Simulation summary

crystal; system; functional; transition-state interatomic distance of the As–In bond made in the reaction [angstrom]; transition-state interatomic distance of the H–As bond made in the reaction [angstrom]; transition-state interatomic distance of the As–H bond broken in the reaction [angstrom]; lower bound on the imaginary mode frequency at the first-order saddle point [cm-1]
clean GaAs(110); "reaction AsH3(g) → AsH2* + H* (dissociative adsorption; AsH2 goes to the In atom and H to the As atom) at two bonded surface atoms (bare In and bare As), 1.35 nm² cell"; r2SCAN+rVV10; 2.67; 1.76; 1.89; 782